DFT results

Task: estimate the strained cells' stresses (r²SCAN+rVV10) result for Sn3TeSe2 (No. 62) (temperature: 600, bands: hse06, carriers: electrons, doping: 19).
Answer: AMSET input longitudinal modulus 50 GPa

Task: estimate the strained cells' stresses (r²SCAN) result for Cu2CdSiS4 (I-42m) (temperature: 600, bands: hse06, carriers: holes, doping: 21).
Answer: AMSET input longitudinal modulus 123 GPa